Relaxed structures from a DFT study of O on C's site at the Frank partial of interstitial type in C (Fd-3m)

They can include metastable forms and reference structures, such as a clean host or a free molecule. Learned potentials proposed many of the starting structures, and made any amorphous part.

The defect in the dipole's cell (C623O), relaxed in r2SCAN:
624
Lattice="13.1884 -13.3421 0.0001 13.2961 13.3421 0.0001 0 0 10.0687" pbc="T T T"
C 16.676 -8.156 0.005
C 16.703 -6.63 0.031
C 12.286 -6.461 0.006
C 13.76 -5.964 0.022
C 9.319 -4.495 0.025
C 10.794 -3.911 0.045
C 15.308 3.933 0.044
C 12.334 4.427 0.049
C 16.79 4.537 0.022
C 12.345 5.968 0.022
C 13.821 6.473 0.006
C 9.404 6.629 0.031
C 9.431 8.157 0.006
C 18.185 -6.258 0.054
C 18.21 -4.699 0.073
C 13.768 -4.428 0.05
C 19.687 -4.333 0.076
C 15.257 -3.968 0.069
C 19.74 -2.762 0.096
C 15.273 -2.414 0.1
C 10.784 -2.343 0.079
C 16.758 -1.972 0.134
C 7.781 -1.939 0.082
C 12.289 -1.817 0.089
C 12.301 -0.25 0.115
C 13.805 0.255 0.117
C 13.809 1.825 0.087
C 9.318 1.924 0.128
O 18.084 2.025 0.055
C 10.818 2.391 0.098
C 15.305 2.358 0.077
C 6.37 2.742 0.092
C 10.84 3.957 0.067
C 6.424 4.322 0.073
C 7.898 4.689 0.07
C 7.923 6.252 0.054
C 16.769 -0.377 0.217
C 9.327 0.307 0.192
C 7.851 -0.163 0.294
C 18.237 -0.206 0.375
C 5.329 -0.9 1.006
C 20.742 0.92 0.995
C 23.566 -1.247 1.144
C 3.875 -0.721 1.072
C 22.229 -0.7 1.095
C 3.865 0.714 1.094
C 22.211 0.739 1.071
C 2.531 1.26 1.143
C 12.994 -12.575 1.157
C 15.849 -10.584 1.204
C 11.591 -10.526 1.189
C 13.011 -10.007 1.203
C 8.651 -8.68 1.215
C 13.017 -8.493 1.232
C 10.102 -8.059 1.23
C 14.476 -8.014 1.248
C 7.144 -6.29 1.237
C 7.118 -4.74 1.242
C 4.119 -3.132 1.188
C 21.949 -3.111 1.228
C 23.442 -2.749 1.207
C 5.548 -2.386 1.181
C 24.908 1.279 1.151
C 20.566 2.427 1.159
C 4.157 3.114 1.224
C 22.014 3.16 1.194
C 19.011 4.776 1.231
C 18.978 6.327 1.235
C 11.63 8.02 1.249
C 16.014 8.083 1.229
C 13.09 8.503 1.233
C 17.472 8.713 1.216
C 13.095 10.018 1.204
C 14.517 10.54 1.189
C 14.487 12.075 1.15
C 13.105 12.586 1.157
C 17.395 -8.728 1.261
C 18.913 -6.856 1.314
C 10.08 -6.528 1.254
C 14.492 -6.494 1.276
C 15.976 -6.065 1.295
C 11.547 -5.961 1.271
C 20.412 -4.943 1.314
C 15.995 -4.52 1.323
C 11.539 -4.415 1.299
C 17.484 -4.11 1.345
C 8.569 -4.028 1.288
C 13.029 -3.898 1.315
C 8.535 -2.414 1.331
C 13.034 -2.343 1.344
C 10.035 -1.829 1.348
C 16.046 1.839 1.348
C 13.066 2.347 1.342
C 17.502 2.451 1.3
C 13.075 3.904 1.313
C 8.619 4.093 1.339
C 17.537 4.058 1.274
C 14.566 4.43 1.298
C 10.107 4.512 1.32
C 5.698 4.933 1.311
C 14.563 5.977 1.27
C 10.13 6.062 1.294
C 11.613 6.497 1.276
C 16.034 6.554 1.253
C 7.198 6.848 1.314
C 8.713 8.728 1.263
C 17.515 -2.535 1.387
C 19.024 -2.151 1.45
C 14.539 -1.853 1.361
C 14.547 -0.276 1.386
C 10.06 -0.233 1.413
C 16.045 0.221 1.419
C 11.557 0.276 1.383
C 11.56 1.849 1.358
C 7.086 2.095 1.422
C 8.583 2.501 1.376
C 18.976 -0.531 1.684
C 7.12 0.436 1.665
C 20.358 0.065 2.149
C 5.731 -0.066 2.156
C 21.462 -1.041 2.343
C 4.635 1.048 2.342
C 13.67 -12.064 2.419
C 3.354 -2.727 2.433
C 3.248 -1.241 2.361
C 1.857 -0.752 2.396
C 24.245 -0.746 2.404
C 1.852 0.757 2.404
C 24.239 0.764 2.395
C 22.847 1.257 2.36
C 22.761 2.746 2.435
C 19.781 2.784 2.448
C 12.429 12.075 2.419
C 13.714 -10.526 2.456
C 10.873 -10.03 2.455
C 15.156 -10.047 2.469
C 10.844 -8.525 2.482
C 15.194 -8.548 2.501
C 16.676 -8.156 2.523
C 12.29 -7.985 2.497
C 7.873 -6.731 2.496
C 16.703 -6.63 2.549
C 12.287 -6.46 2.524
C 9.333 -6.065 2.517
C 13.762 -5.961 2.54
C 9.314 -4.501 2.543
C 6.381 -4.312 2.489
C 6.321 -2.757 2.477
C 21.242 -2.519 2.481
C 18.328 1.951 2.543
C 4.864 2.519 2.477
C 19.732 4.341 2.48
C 16.796 4.523 2.538
C 21.195 5.074 2.48
C 12.345 5.968 2.54
C 16.779 6.088 2.514
C 13.822 6.472 2.524
C 9.405 6.629 2.549
C 18.243 6.759 2.494
C 13.819 7.998 2.497
C 9.432 8.157 2.524
C 18.217 8.294 2.482
C 15.268 8.542 2.482
C 10.913 8.554 2.502
C 15.239 10.045 2.453
C 10.948 10.055 2.471
C 12.391 10.536 2.457
C 18.186 -6.26 2.573
C 18.21 -4.702 2.593
C 13.771 -4.422 2.569
C 19.689 -4.339 2.6
C 15.264 -3.958 2.587
C 10.792 -3.914 2.563
C 19.743 -2.774 2.623
C 15.284 -2.394 2.62
C 10.782 -2.345 2.597
C 7.781 -1.939 2.6
C 12.288 -1.818 2.606
C 12.3 -0.251 2.633
C 13.803 0.254 2.634
C 13.812 1.823 2.607
C 9.318 1.924 2.645
C 10.819 2.391 2.616
C 15.312 2.352 2.597
C 6.37 2.742 2.609
C 15.313 3.927 2.56
C 10.84 3.956 2.585
C 6.424 4.322 2.59
C 12.335 4.427 2.567
C 7.898 4.689 2.588
C 7.924 6.252 2.572
C 16.783 -1.936 2.652
C 16.776 -0.314 2.716
C 9.327 0.307 2.709
C 7.851 -0.163 2.812
C 18.254 0.127 2.813
C 5.329 -0.9 3.524
C 20.762 0.91 3.521
C 3.875 -0.721 3.589
C 22.232 -0.704 3.612
C 3.865 0.714 3.611
C 22.22 0.734 3.588
C 12.993 -12.575 3.673
C 15.85 -10.584 3.722
C 11.59 -10.526 3.706
C 13.011 -10.007 3.721
C 8.637 -8.692 3.73
C 13.018 -8.492 3.749
C 10.095 -8.064 3.745
C 4.119 -3.133 3.705
C 21.949 -3.11 3.745
C 23.443 -2.75 3.724
C 5.548 -2.386 3.698
C 23.567 -1.249 3.661
C 2.531 1.26 3.66
C 24.907 1.279 3.667
C 20.548 2.402 3.682
C 4.157 3.114 3.741
C 21.986 3.151 3.699
C 16.015 8.081 3.746
C 13.09 8.503 3.75
C 17.472 8.712 3.733
C 13.095 10.018 3.721
C 14.517 10.54 3.706
C 14.487 12.075 3.668
C 13.105 12.586 3.674
C 17.396 -8.728 3.778
C 14.478 -8.013 3.765
C 18.913 -6.856 3.832
C 10.075 -6.533 3.771
C 14.494 -6.491 3.794
C 7.137 -6.298 3.754
C 15.978 -6.061 3.812
C 11.545 -5.962 3.787
C 20.412 -4.943 3.833
C 7.117 -4.743 3.759
C 16 -4.512 3.84
C 11.538 -4.415 3.816
C 8.567 -4.031 3.805
C 13.03 -3.896 3.832
C 8.535 -2.415 3.848
C 17.571 2.426 3.825
C 13.077 3.903 3.83
C 17.543 4.048 3.796
C 14.57 4.427 3.814
C 10.107 4.511 3.838
C 18.995 4.766 3.753
C 5.698 4.933 3.828
C 14.564 5.975 3.787
C 10.13 6.062 3.812
C 18.975 6.322 3.753
C 11.614 6.497 3.793
C 16.036 6.55 3.77
C 7.198 6.848 3.833
C 11.63 8.02 3.766
C 8.712 8.729 3.781
C 17.488 -4.098 3.86
C 17.523 -2.505 3.9
C 13.036 -2.341 3.861
C 19.02 -2.105 3.949
C 10.035 -1.83 3.865
C 14.543 -1.846 3.878
C 14.549 -0.271 3.902
C 10.06 -0.233 3.93
C 16.046 0.236 3.934
C 11.557 0.276 3.901
C 11.561 1.849 3.876
C 16.072 1.837 3.86
C 7.086 2.095 3.939
C 13.068 2.347 3.86
C 8.583 2.5 3.893
C 8.619 4.093 3.856
C 18.982 -0.436 4.193
C 7.12 0.436 4.182
C 5.731 -0.066 4.673
C 20.367 0.076 4.676
C 13.67 -12.064 4.936
C 3.248 -1.241 4.878
C 21.464 -1.038 4.863
C 1.857 -0.752 4.913
C 24.245 -0.746 4.922
C 1.852 0.757 4.921
C 24.24 0.764 4.913
C 4.635 1.048 4.859
C 22.848 1.255 4.879
C 22.749 2.743 4.946
C 12.429 12.075 4.937
C 13.715 -10.526 4.972
C 10.867 -10.03 4.967
C 15.158 -10.046 4.986
C 10.84 -8.526 4.997
C 15.195 -8.547 5.018
C 16.677 -8.155 5.039
C 12.29 -7.985 5.012
C 7.87 -6.735 5.012
C 12.287 -6.46 5.04
C 9.332 -6.067 5.033
C 6.38 -4.314 5.005
C 6.321 -2.757 4.993
C 3.354 -2.727 4.95
C 21.24 -2.513 4.998
C 4.864 2.519 4.994
C 19.784 2.777 4.986
C 19.729 4.336 5
C 21.19 5.07 4.996
C 16.78 6.085 5.031
C 13.822 6.472 5.04
C 18.242 6.758 5.012
C 13.819 7.998 5.013
C 9.431 8.157 5.041
C 18.216 8.294 4.998
C 15.268 8.541 4.998
C 10.913 8.554 5.02
C 15.239 10.045 4.97
C 10.948 10.055 4.988
C 12.391 10.536 4.974
C 16.704 -6.628 5.066
C 18.186 -6.256 5.089
C 13.763 -5.96 5.057
C 18.21 -4.693 5.108
C 9.313 -4.502 5.059
C 13.772 -4.42 5.085
C 19.685 -4.326 5.112
C 15.267 -3.953 5.104
C 10.792 -3.914 5.08
C 19.736 -2.744 5.134
C 15.287 -2.387 5.136
C 10.782 -2.345 5.114
C 7.781 -1.94 5.117
C 12.29 -1.817 5.123
C 12.302 -0.25 5.15
C 13.818 1.824 5.122
C 18.328 1.955 5.113
C 10.819 2.391 5.133
C 15.328 2.354 5.112
C 6.37 2.742 5.126
C 15.318 3.926 5.078
C 10.84 3.956 5.102
C 6.424 4.321 5.107
C 12.335 4.427 5.084
C 16.798 4.517 5.056
C 7.899 4.689 5.105
C 12.346 5.968 5.057
C 7.924 6.251 5.089
C 9.405 6.629 5.066
C 16.788 -1.922 5.168
C 16.779 -0.301 5.234
C 9.327 0.307 5.226
C 13.806 0.256 5.151
C 9.318 1.924 5.162
C 7.851 -0.163 5.329
C 18.252 0.168 5.341
C 5.329 -0.9 6.04
C 20.768 0.917 6.046
C 3.875 -0.721 6.106
C 22.231 -0.702 6.133
C 3.865 0.714 6.128
C 22.223 0.735 6.109
C 12.993 -12.575 6.191
C 15.85 -10.584 6.238
C 11.592 -10.526 6.218
C 13.013 -10.006 6.234
C 8.64 -8.69 6.246
C 4.119 -3.132 6.222
C 23.442 -2.749 6.241
C 5.548 -2.386 6.215
C 23.566 -1.249 6.18
C 2.531 1.26 6.177
C 24.908 1.28 6.184
C 20.555 2.408 6.212
C 21.991 3.153 6.218
C 17.472 8.713 6.249
C 13.095 10.018 6.238
C 14.517 10.54 6.223
C 14.487 12.075 6.185
C 13.105 12.586 6.191
C 17.396 -8.728 6.295
C 13.019 -8.492 6.265
C 10.097 -8.062 6.26
C 14.478 -8.012 6.281
C 18.913 -6.855 6.348
C 10.076 -6.532 6.286
C 14.495 -6.49 6.31
C 7.138 -6.296 6.271
C 15.979 -6.059 6.328
C 11.546 -5.961 6.303
C 20.411 -4.939 6.347
C 7.117 -4.742 6.275
C 11.539 -4.415 6.332
C 8.567 -4.031 6.321
C 13.031 -3.895 6.348
C 21.948 -3.108 6.262
C 4.157 3.114 6.258
C 13.077 3.904 6.347
C 17.544 4.054 6.322
C 14.57 4.428 6.331
C 18.996 4.77 6.273
C 5.698 4.934 6.345
C 14.564 5.976 6.303
C 10.13 6.062 6.329
C 18.975 6.324 6.27
C 11.614 6.497 6.31
C 16.035 6.552 6.285
C 7.197 6.85 6.348
C 11.63 8.02 6.283
C 16.015 8.082 6.262
C 13.09 8.503 6.267
C 8.712 8.73 6.297
C 16 -4.509 6.356
C 17.489 -4.095 6.376
C 17.524 -2.499 6.416
C 8.535 -2.415 6.364
C 13.037 -2.34 6.377
C 10.035 -1.83 6.382
C 14.545 -1.844 6.395
C 14.55 -0.269 6.421
C 10.061 -0.233 6.447
C 11.558 0.276 6.417
C 11.561 1.849 6.392
C 16.072 1.841 6.386
C 13.069 2.347 6.375
C 17.573 2.435 6.376
C 8.583 2.5 6.41
C 8.619 4.093 6.373
C 10.107 4.511 6.355
C 19.02 -2.097 6.466
C 16.047 0.24 6.455
C 7.086 2.095 6.456
C 18.979 -0.42 6.725
C 7.12 0.436 6.699
C 5.731 -0.066 7.19
C 20.364 0.087 7.202
C 3.248 -1.241 7.396
C 21.459 -1.035 7.383
C 1.857 -0.752 7.43
C 24.245 -0.746 7.44
C 1.852 0.757 7.438
C 24.241 0.764 7.432
C 4.635 1.048 7.376
C 22.852 1.257 7.398
C 13.67 -12.064 7.453
C 13.714 -10.526 7.489
C 10.879 -10.029 7.479
C 15.157 -10.047 7.503
C 10.847 -8.523 7.511
C 15.194 -8.548 7.535
C 12.292 -7.984 7.528
C 7.874 -6.729 7.528
C 9.335 -6.064 7.549
C 6.381 -4.311 7.521
C 6.321 -2.756 7.51
C 3.354 -2.727 7.467
C 21.24 -2.513 7.515
C 4.864 2.519 7.511
C 22.771 2.748 7.456
C 19.797 2.795 7.514
C 19.736 4.349 7.518
C 21.198 5.079 7.512
C 16.778 6.093 7.548
C 18.242 6.763 7.528
C 13.819 7.998 7.53
C 18.216 8.297 7.515
C 15.268 8.542 7.515
C 10.912 8.555 7.537
C 15.239 10.045 7.487
C 10.948 10.055 7.505
C 12.391 10.536 7.492
C 12.429 12.074 7.454
C 16.676 -8.155 7.556
C 16.704 -6.629 7.582
C 12.288 -6.459 7.556
C 18.186 -6.257 7.605
C 13.763 -5.96 7.573
C 18.21 -4.696 7.623
C 9.315 -4.5 7.576
C 13.772 -4.42 7.601
C 19.686 -4.331 7.623
C 15.266 -3.955 7.62
C 10.793 -3.913 7.596
C 19.737 -2.756 7.647
C 10.783 -2.344 7.63
C 7.781 -1.939 7.633
C 12.29 -1.817 7.64
C 13.813 1.825 7.638
C 10.819 2.391 7.649
C 15.313 2.357 7.627
C 6.37 2.742 7.643
C 15.313 3.931 7.595
C 10.84 3.956 7.618
C 6.424 4.322 7.624
C 12.335 4.427 7.601
C 16.795 4.533 7.573
C 7.898 4.69 7.622
C 12.345 5.968 7.573
C 7.923 6.253 7.605
C 13.822 6.472 7.557
C 9.404 6.629 7.583
C 9.431 8.158 7.558
C 15.287 -2.389 7.652
C 16.788 -1.927 7.685
C 12.302 -0.25 7.667
C 9.327 0.307 7.743
C 13.807 0.256 7.669
C 9.318 1.924 7.679
C 18.33 1.971 7.677
C 16.778 -0.304 7.756
C 7.851 -0.163 7.845
C 18.243 0.162 7.886
C 5.329 -0.9 8.558
C 3.875 -0.721 8.623
C 3.865 0.714 8.645
C 22.22 0.738 8.629
C 20.764 0.93 8.573
C 12.994 -12.575 8.708
C 11.592 -10.526 8.737
C 4.119 -3.132 8.739
C 5.548 -2.386 8.732
C 23.564 -1.248 8.698
C 22.227 -0.699 8.651
C 2.531 1.26 8.694
C 24.909 1.28 8.702
C 20.605 2.445 8.717
C 22.029 3.165 8.717
C 14.517 10.54 8.74
C 14.487 12.075 8.702
C 13.105 12.586 8.709
C 15.849 -10.584 8.756
C 13.012 -10.007 8.753
C 8.658 -8.676 8.759
C 17.395 -8.728 8.812
C 13.018 -8.492 8.782
C 10.104 -8.057 8.775
C 14.477 -8.013 8.798
C 10.081 -6.527 8.803
C 14.493 -6.493 8.827
C 7.144 -6.287 8.787
C 15.977 -6.063 8.845
C 11.548 -5.96 8.82
C 7.119 -4.738 8.792
C 11.54 -4.414 8.849
C 8.569 -4.027 8.839
C 21.948 -3.108 8.779
C 23.442 -2.749 8.758
C 4.157 3.114 8.775
C 17.538 4.076 8.838
C 14.566 4.43 8.848
C 19.011 4.788 8.788
C 14.562 5.977 8.821
C 10.13 6.062 8.845
C 18.978 6.333 8.785
C 11.613 6.498 8.827
C 16.034 6.555 8.804
C 11.63 8.02 8.8
C 16.014 8.083 8.78
C 13.09 8.503 8.784
C 8.712 8.73 8.814
C 17.472 8.714 8.767
C 13.095 10.018 8.755
C 18.913 -6.855 8.865
C 20.411 -4.94 8.863
C 15.997 -4.516 8.873
C 17.487 -4.103 8.891
C 13.03 -3.897 8.865
C 17.522 -2.517 8.929
C 8.536 -2.413 8.881
C 13.036 -2.341 8.894
C 14.542 -1.85 8.912
C 10.036 -1.829 8.899
C 14.552 -0.273 8.941
C 11.557 0.276 8.934
C 11.56 1.849 8.909
C 16.052 1.852 8.896
C 13.066 2.348 8.892
C 8.583 2.501 8.927
C 17.514 2.495 8.886
C 13.075 3.904 8.864
C 8.619 4.093 8.89
C 10.107 4.512 8.872
C 5.698 4.934 8.862
C 7.197 6.85 8.865
C 19.035 -2.13 8.962
C 10.061 -0.233 8.964
C 16.055 0.23 8.977
C 7.086 2.095 8.973
C 18.98 -0.477 9.248
C 7.12 0.436 9.216
C 5.731 -0.066 9.707
C 20.348 0.094 9.72
C 3.248 -1.241 9.913
C 21.457 -1.036 9.9
C 1.858 -0.752 9.948
C 24.24 0.764 9.949
C 4.635 1.048 9.893
C 22.851 1.258 9.915
C 13.67 -12.064 9.97
C 13.714 -10.526 10.007
C 10.875 -10.029 10.003
C 15.156 -10.047 10.02
C 10.844 -8.524 10.032
C 12.29 -7.986 10.047
C 7.893 -6.708 10.046
C 6.382 -4.311 10.039
C 6.322 -2.756 10.028
C 3.354 -2.727 9.985
C 21.241 -2.515 10.033
C 24.245 -0.745 9.957
C 1.852 0.757 9.955
C 4.864 2.519 10.028
C 22.765 2.748 9.981
C 20.052 2.977 9.983
C 19.8 4.407 10.026
C 21.224 5.122 10.029
C 18.243 6.763 10.046
C 13.819 7.998 10.048
C 18.217 8.297 10.033
C 15.268 8.542 10.033
C 15.239 10.045 10.004
C 10.948 10.055 10.022
C 12.391 10.536 10.009
C 12.429 12.075 9.971
C 15.194 -8.548 10.052
C 9.341 -6.053 10.067
C 16.777 6.095 10.067
C 10.912 8.554 10.054
